First-principles data

formula & space group & case & method & remark & result \\
\hline
Hf7TiC8 & P4/mmm & neutral O interstitial, 32-atom cell & AM05 & doubtful: the average over energy may be far from the value at the Fermi level itself, and can even change the other way & density of states within about 0.4 eV of the Fermi level 0.141 states/eV per atom \\
CoCl$_3$ & R$\bar{3}$, No. 148 & atomically thin sheet, N = 2 layers & HSE12s & - & calculated band gap 3.76 eV \\
Ga2AlB2P5 & Cm & (010) surface, 5.3 Å film & HSE06 & - & mean distance to the nearest neighbour 2.067 Å; distance between the film's outermost nuclei 4.117 Å; shortest distance between two atoms 1.910 Å \\
Nb$_3$Si$_2$ & P4/mbm, No. 127 & substitutional Sn impurity at the Nb site (4-fold site), substituted fraction x = 1/18 & PBEsol & - & substitution energy 1.76 eV \\
Ti$_6$V$_6$Mn$_2$Cu & Fmmm, No. 69 & - & HSE06 & doubtful: it includes the strain energy of another functional's geometry & energy of mixing from Ti2V2Mn and Ti2V2Cu in the I4/mmm structure 18.73 meV/atom \\
MoRu4Co3 & Cmm2 & W substituting for Mo, 1 in 4 & PBEsol+DMFT & - & largest lasting moment of a d shell in the paramagnet 0.389 μB; largest instantaneous moment of a d shell 1.779 μB \\
Cs₂RuCl₅Br & I4mm & - & PBEsol+DMFT & - & largest lasting moment of a d shell in the paramagnet 1.757 μB; largest instantaneous moment of a d shell 2.137 μB \\
ScFe$_4$Si$_2$ (0 0 1) & P4$_2$/mnm, No. 136 & slab thickness = 7.4 Å & HISS & - & net moment 1.63 μB/atom \\
WPt5 & R32 & - & PBEsol & - & energy of formation -0.18 eV/atom \\
Ti$_2$Ta$_2$NbRu$_5$ & P4/mmm, No. 123 & - & r2SCAN & - & density of states within about 0.2 eV of the Fermi level 0.477 states/eV per atom \\
PbSnS$_2$ & C2/m, No. 12 & neutral Pb-on-S antisite (site 4 of 4), 48-site supercell & r2SCAN & - & mean outward shift of the defect site's first shell of neighbours 0.089 Å; largest shift of a host atom 0.287 Å \\
Ir$_5$RhAl$_6$ (0 1 0) & Cmmm, No. 65 & slab thickness = 19.0 Å & HISS & - & calculated band gap 0.00 eV \\
BaSr2In3 & - & (101) film, about 8 Å thick ({310} on the underlying cubic axes), with Ga for the outermost In & HSE12s & - & work function 2.88 eV \\
CaMgCu (1 1 0) & P2$_1$/c, No. 14 & slab thickness = 8.3 Å & LDA & doubtful: it includes the strain energy of another functional's geometry & surface energy 0.94 J/m2 \\
MgCd2Zn3S6 & P31m & (10-10) surface, 5.9 Å film & r2SCAN & - & calculated band gap 2.95 eV \\
AuAsTe (0 0 1) & C2/m, No. 12 & slab thickness = 11.8 Å & WC & doubtful: it includes the strain energy of another functional's geometry & surface energy 0.46 J/m2 \\
SnAs (10$\bar{1}$0) & P6$_3$/mmc, No. 194 & slab thickness = 3.4 Å & r²SCAN+D3(BJ) & - & density of states within about 0.2 eV of the Fermi level 0.452 states/eV per atom \\
Ga₃TeSeS & Cm & 2D sheet, layer count 1 & r²SCAN+D3(BJ) & - & energy of formation -0.56 eV/atom \\
NaO3Cl & P213 & (001) surface, 9.9 Å film & HISS & - & electron affinity 0.62 eV \\
Li2CoGeS4 & Pc & - & LDA & - & largest spin moment on one atom 2.149 μB \\
WCo$_4$Al (10$\bar{1}$0) & P$\bar{3}$m1, No. 164 & slab thickness = 12.0 Å & WC & - & density of states within about 0.2 eV of the Fermi level 1.389 states/eV per atom; spin polarisation near the Fermi level -36.72 %; largest spin moment on one atom 1.529 μB \\
FeRhNi$_2$ & P4/mmm, No. 123 & - & r²SCAN+rVV10 & - & density of states within about 0.4 eV of the Fermi level 0.613 states/eV per atom; spin polarisation near the Fermi level -31.35 %; largest spin moment on one atom 3.282 μB \\
Co$_2$NiCu$_3$ (11$\bar{2}$0) & P3m1, No. 156 & slab thickness = 7.4 Å & HSE06 & - & calculated band gap 0.00 eV \\
Fe8Co & I4/mmm & (110) surface, 11.9 Å film & r2SCAN & - & net moment 2.64 μB/atom \\
monoclinic V$_6$C$_5$ & C2/m, No. 12 & - & PET-MAD-S 1.6 (machine-learned potential) & - & shear modulus (Hill average) 143.9 GPa; Young's modulus (Hill average) 352.4 GPa; Poisson's ratio (Hill average) 0.224; longitudinal speed of sound in a polycrystal 8.468 km/s; transverse speed of sound in a polycrystal 5.048 km/s; elastic Debye temperature 778.0 K \\
Ag$_2$Cu$_7$ (1 1 0) & Immm, No. 71 & slab thickness = 6.3 Å & r2SCAN & - & work function 4.65 eV \\
PdAu$_3$Sn$_6$ (0 0 1) & P2$_1$/c, No. 14 & slab thickness = 4.8 Å & r2SCAN & - & calculated band gap 0.00 eV \\
V$_2$MnRu$_3$ (1 0 1) & P4/mmm, No. 123 & slab thickness = 11.3 Å & PBEsol & not the ground state & work function 4.10 eV \\
NiCu2Al & I-4m2 & (100) surface, 3.6 Å film & r2SCAN & - & work function 4.46 eV \\
Y$_4$AuGaO & P2$_1$/m, No. 11 & neutral Ga-on-Y antisite (next to 1 O), relative to the pure elements, supercell of 28 atoms & GAM & doubtful: it includes the strain energy of another functional's geometry & defect formation energy 1.10 eV \\
Ag$_3$CuAl$_2$ & P3m1, No. 156 & - & OFR2 & - & density of states within about 0.4 eV of the Fermi level 0.296 states/eV per atom \\
HfIn$_2$ & Cmmm, No. 65 & - & r²SCAN+SOC & - & density of states within about 0.2 eV of the Fermi level 0.342 states/eV per atom \\